| compound | symmetry | theory | calculated band gap [eV] |
|---|---|---|---|
| CuAlSi2As4 | Pmn21 | hybrid DFT (HSE06) | 0.72 |
| KCu2NbS4 | Ama2 | DFT (r2SCAN) | 1.95 |
| YSb3Te6 | P21/m | G0W0 with spin-orbit coupling | 0.62 |
| SrCa2SnTe4 | Fmm2 | hybrid DFT (HSE06) | 1.41 |